Crystal, Symmetry, Functional, Result
Ca2LaInN, "P4/mmm, No. 123", r2SCAN+rVV10, La 5d PDOS per atom integrated over occupied states 2.0; band center ε_5d − EF of occupied La states -1.58 eV; La 4f PDOS per atom integrated over occupied states 0.2; band center ε_4f − EF of occupied La states -1.30 eV; In 5s PDOS per atom integrated over occupied states 1.4; band center ε_5s − EF of occupied In states -4.96 eV
C14H8Cl2N2O4, P-1, r2SCAN+rVV10, "N 2p PDOS per atom integrated over occupied states 3.5; nitrogen 2p band centre (filled states only, valence band top at zero) -4.89 eV; Cl 3p PDOS per atom integrated over occupied states 5.0; chlorine 3p band centre (filled states only, valence band top at zero) -3.25 eV"